First-principles data

Compound & System & Theory & Remark & Result \\
\hline
reaction Al(N(CH3)2)2(CH3O)* → Al(N(CH3)2)(CH3O)* + N(CH3)2* on Al-terminated D023-ZrAl3(110) & - & optB88-vdW//rev-vdW-DF2 & the same calculation in rev-vdW-DF2 missed its lab check & forward activation barrier from the adsorbed reactant 0.83 eV; transition-state energy referenced to the vapor-phase reactant -2.63 eV \\
etch reaction of SiH2(OH)-SiH3 with NH4⁺/F⁻ (silicon cluster model, Si-Si bond breaking, aqueous) & associative mechanism, 3 additional explicit waters, preformed etchant complex at 1 mol/L & DLPNO-CCSD(T)/CBS//B3LYP-D4 plus ωB97M-V/SMD solvation & this method missed its lab check & free energy of the pre-reaction complex with respect to the isolated reactants at 25 °C 22.3 kJ/mol; relative Gibbs energy of TS1 (Si-F formation, 25 °C, separated reactants taken as zero) 48.0 kJ/mol; G_rel of the 1st intermediate (adduct, T = 25 °C, referenced to separated reactants) 38.9 kJ/mol; G_rel of the second TS (Si–Si bond rupture, 25 °C, zero at the isolated reactants) 64.8 kJ/mol; ΔG of the second intermediate vs. separated reactants (bond broken, new group bound to the center, 25 °C) 48.0 kJ/mol; relative Gibbs energy of the post-reaction complex (25 °C, separated reactants as zero) -81.3 kJ/mol \\
pristine (001) surface of β-Mo2N & ordered monolayer of the phosphonic acid C4H11O3P (R-PO(OH)2 → RPO3H* + ½ H2, R = butyl), coverage 3.69 molecules nm⁻², 2 per surface cell & rev-vdW-DF2 & not checked against measurements; r2SCAN+rVV10's magnetism here may be an artefact; the uncoated surface has a lower, rebuilt form; protons moved, so the layer isn't quite the equation's product & monolayer formation energy per molecule from the uncoated substrate and the vapor (negative values favorable) -3.50 eV; areal reaction energy ΔE/A (uncoated surface and gas as reference, ΔE < 0 favorable) -12.9 eV/nm² \\
P-4m2 phase of GaAlAs2 in which cadmium substitutes for 12.5% of the gallium atoms (1.4×10²¹ dopants per cm³) & ordered alloy, periodic dopants in charge state q = 0, undoped lattice parameters from r2SCAN, w/o SOC & LAK on r2SCAN geometries & the same calculation in HSE06 missed its lab check; the mass is rough, as the band is strongly mixed & hole optical effective mass 0.564 mₑ; unscreened plasma frequency 1.83 eV \\